Formula	Space group	Case	Theory	Remark	Result
clean (110) facet of Mo	-	reaction [C2H5S]* + Mo(CO)6 → [C2H5S]Mo(CO)5* + CO at a full inhibitor layer of ethanethiol (bound by EtSH → C2H5S* + ½ H2; 5.9 per nm²), less one molecule per cell,, at a gas pressure of 10 Pa, in a 1.54 nm² simulation cell	transition-state theory on r2SCAN+rVV10	not checked against measurements; from a constrained structure, not a true saddle; with estimated vibrations	Arrhenius activation energy of the reaction from the adsorbed state (250 °C) 0.94 eV; log10 of the prefactor of the reaction from the adsorbed state in s⁻¹ (250 °C) 10.4; log10 of the rate constant of the reaction from the adsorbed state in s⁻¹ (250 °C) 1.4; log10 of the reaction probability per collision (250 °C) -12.8
polar orthorhombic (Pca21) HfO2 with Ba on 3.12% of the cation sites and compensating vacancies on 1.56% of the O sites	-	(001) film at +3% biaxial strain, one quasi-random Hf31BaO63 cell	HSE06 on r2SCAN+rVV10 geometries	not checked against measurements	calculated band gap (counting any defect levels) 5.28 eV
RhSi	No. 198	at stoichiometry	r2SCAN + transition-state theory with r2SCAN vibrations	this method missed its lab check on diffusion in compounds; a lower path may exist	Arrhenius activation energy at 300 °C of the net-transport (not tracer) diffusivity of whole formula units 3.41 eV; log10 of the net-transport (not tracer) diffusivity of whole formula units in cm²/s at 100 °C -45.8; log10 of the net-transport (not tracer) diffusivity of whole formula units in cm²/s at 300 °C -29.7; log10 of the net-transport (not tracer) diffusivity of whole formula units in cm²/s at 400 °C -25.2; prefactor of the net-transport (not tracer) diffusivity of whole formula units 2 cm²/s; activation volume of the net-transport (not tracer) diffusivity of whole formula units 1.52 atomic volumes
gas-phase dissociative attachment (e + ScCl3(OH2) → H2O + ScCl3⁻)	-	-	B2GP-PLYP-D3(BJ)//ωB97X-D3(BJ)	not checked against measurements	thermochemical threshold energy at 0 K -0.52 eV